Simulation summary

At the r2SCAN+D4 level, YTe₂S (#63) shows a compression modulus of 48 GPa.

According to DFT-r2SCAN, HfPtZn₂(110) surface (#225) has a work function of 4.45 eV.

According to DFT-r2SCAN, Hf₆Zr₃₀C₃₆O (#6) (non-spin-polarized) has a calculated band gap E_g of 0.00 eV.

At the DFT-r2SCAN level, Pr₂MoC₂(001) surface (#136) shows a r²SCAN adsorption energy of O of -1.71 eV, a r²SCAN adsorption energy of C of 1.51 eV and a r²SCAN adsorption energy difference ΔE_C* − ΔE_O* of 3.23 eV.

At the r2SCAN+rVV10 level, Na₆ZnZr₃Si₂O₈(PO₄)₄ (#1) shows a G-modulus of 46 GPa and an elastic modulus of 116 GPa.

At the DFT-r2SCAN level, TiCr₃Ge₂C₂ (#156) shows a G-modulus of 93 GPa and an elastic modulus of 215 GPa.

At the QSGW level, Ga₇AlAs₈ (#216) shows a calculated band gap E_g of 1.85 eV.

At the DFT-r2SCAN level, Cu₂MgSiSeS₃ (#8) shows a volumetric mass density of 3.80 g/cm³, an energy relative to the most stable decomposition products of 15 meV per atom and a cohesive energy of 3.99 eV/atom.

At the DFT-r2SCAN level, Mg₃Zn₃Ga₈ (#71) shows a ΔE_f of -0.06 eV/atom.

At the DFT-HSE06 level, Ti₂VO₄ (#43) shows a calculated direct band gap of 1.51 eV, a volumetric mass density of 4.77 g/cm³ and an energy relative to the most stable decomposition products of 29 meV per atom.

According to DFT-r2SCAN, YMn₂Si₂ (#139) has a Wulff shape elongation of 1, a flatness of the minimum-surface-energy crystal shape of 1.17, an average surface energy of the equilibrium crystal shape of 1.65 J/m^2, a formation energy at a particle size of 5 nm of -0.422 eV/atom and a sphericity Ψ of the equilibrium particle shape of 0.94.

According to LDA against the same mixture relaxed again, Hf₇TiO₁₆ (#225) (compare: mixture) has a formation energy with respect to competing phases (LDA) of 96 meV per atom.

At the DFT-r2SCAN level, Sc₃Ga₅O₁₂ (#8) shows a V/N of 11.5 Å^3/atom.

According to DD-RSH-CAM with spin-orbit coupling, Ra₃La₄O₉ (#9) has a calculated bandgap difference (lowest direct − fundamental, DD-RSH-CAM) of 0.03 eV.

At the DFT-r2SCAN level, Sc₃Cu₄Ga₄(015) surface (#71) shows a work function of 4.13 eV.

According to DFT-r2SCAN, 10H-ZnS (P63mc) has a G-modulus of 36 GPa and an elastic modulus of 93 GPa. Experimentally, ZnS (phase not stated) has a Young's modulus of 75 GPa (CVD material). Experimentally, ZnS (β, F-43m) has a shear modulus of 31.2 GPa.

According to DFT-r2SCAN, Nb₂Co₁₂P₇ (#174) has a net magnetization of 0.47 Bohr magnetons per atom.

According to a fit to the RPA's screening (on r2SCAN's bands), Cs2PtC2 (P-3m1) has a range-separation parameter μ of 1.12 Å⁻¹.

According to RPBE, InSn₆Se₈(0001) surface (#148) has a RPBE adsorption energy of H of -0.15 eV, an OH adsorption energy (RPBE) of 0.07 eV and a ΔE(*H) − ΔE(*OH) (GGA-RPBE) of -0.23 eV.

According to DFT-r2SCAN, Ca₂Ir (#225) has a V/N of 26.6 Å^3/atom.

At the DFT-r2SCAN level, BaAg₂Te₂ (#62) shows a V/N of 30.4 Å^3/atom.

According to the study of a defect (r2SCAN, against HSE06's band edges), the Naᵢ defect in YAl₂N₃ (#36) has an E_form (mid-gap Fermi level, growth conditions favoring the defect) of 2.57 eV and an interstitial formation energy at mid-gap (elemental reference) of 2.57 eV.

According to DFT-r2SCAN, Mg₄TeSe₂S(113) surface (#115) has a γ_surf of 0.60 J/m^2.

According to r2SCAN+D4, SbTeSe (#12) has a volumetric mass density of 5.90 g/cm³ and an energy relative to the most stable decomposition products of 48 meV per atom.

According to DFT-r2SCAN, DyMn₂Si₂ (#139) (remark: 4f moments left out) has a maximum local magnetic moment of 2.36 μ_B, a spontaneous magnetization of 0.00 T, a magnitude of the spin polarization at the Fermi level of 0.00 % and an energy by which FM order is favored over the best competing order of -30 meV per magnetic atom. Experimentally, it has a saturation moment per atom of 1.31 μB (ThCr2Si2 type, powder, 4.2 K, at 20 kOe, Faraday method).

At the DFT-r2SCAN level, WAlSi(0001) surface (#153) shows a γ_surf of 2.32 J/m^2.

According to DFT-r2SCAN, ErAgGe(112̄1) surface (#189) has an E_ads of H₂O (r2SCAN) of -1.20 eV, an E_ads of NH₃ (r2SCAN) of -1.31 eV and a r2SCAN adsorption energy difference (H₂O minus NH₃) of 0.109 eV.

According to DFT-r2SCAN, Mg₁₈Zn₈WO₂₇ (#166) has a V/N of 9.6 Å^3/atom.

At the DFT (LDA) level, Ta₃Al(221) surface (#63) shows a γ_surf of 2.59 J/m^2.

According to DFT-r2SCAN, the (100) surface of Ag16Cu8NiO4(PO4)7 (P1) (remark: perhaps lowered by a distortion) has a γ_surf of 0.49 J/m^2.

At the r2SCAN+rVV10 level, Zr₃PtC(100) surface (#62) shows a work function of 2.96 eV.

At the r2SCAN+rVV10 level, Mg₂SnSiP₄ (#82) shows a G-modulus of 33 GPa and an elastic modulus of 85 GPa.